DFT results

Q: What does PET-OMat-S (machine-learned potential) give for Co4Cr3Ge2 (space group P-3m1)?
A: The formation energy is -0.04 eV per atom.

Q: What does r²SCAN give for MgBa3O4 (space group Pm-3m)?
A: The formation energy is -2.42 eV per atom.